Within r2SCAN on r2SCAN+rVV10 geometries, a surface O atom (bonded to Al, and to Mo of the adsorbate; 2.1 Å below the adsorbate-free surface's top heavy atom) beside intact adsorbed MoF6 on non-crystalline Al2O3 carrying 7.2 OH per nm² of surface (coverage 0.90 × 10¹⁴ cm⁻²) (remark: one small patch, and a learned potential made the glass; the surface is metastable, as it has a lower form; includes a rearrangement of the slab; at best metastable, as a reacted form is lower; a bond of the surface opens) is found to have a Bader atomic charge q(O) in the electronic ground state of -1.18 e and a final-state partial charge on O from Bader analysis, including the charge of the core hole of -0.76 e.
Within r2SCAN+rVV10 on rescaled rev-vdW-DF2 geometries, the Sc-terminated ScSi(010) slab with one W atom substituted for Sc in its uppermost atomic plane (axes c < a < b) (remark: the same calculation in rev-vdW-DF2 missed its lab check on pure metals) is found to have an E_f(W_Sc) with respect to solid W and Sc of 2.73 eV.